Calculated properties

Formula & Symmetry & System & Theory & Result \\
\hline
tetragonal AgCuGeHgS$_4$ & No. 82 & $\mathrm{Va_{Cu}}$ defect & r2SCAN with HSE06 band edges & transition level ε(0/-1) measured from the VBM 0.04 eV; transition level ε(0/-1) measured down from the CBM 0.99 eV \\
tetragonal AsOSbSr$_4$ & No. 107 & $\mathrm{F_{O}}$ defect & HSE06 & transition level ε(+1/0) measured from the VBM 1.73 eV; transition level ε(+1/0) measured down from the CBM 0.01 eV \\
monoclinic O$_{24}$Ti$_7$Zr$_5$ & No. 7 & $\mathrm{O_{i}}$ defect & HSE06 & transition level ε(+4/+2) measured from the VBM 0.40 eV; transition level ε(+4/+2) measured down from the CBM 4.43 eV; transition level ε(+2/0) measured from the VBM 1.19 eV; transition level ε(+2/0) measured down from the CBM 3.65 eV; transition level ε(0/-2) measured from the VBM 2.38 eV; transition level ε(0/-2) measured down from the CBM 2.45 eV \\
high-temperature germanium diselenide & - & $\mathrm{Al_{Ge}}$ defect, site 4e at 0.33 0.69 0.23 & HSE06 & transition level ε(+1/-1) measured from the VBM 0.54 eV; transition level ε(+1/-1) measured down from the CBM 1.98 eV \\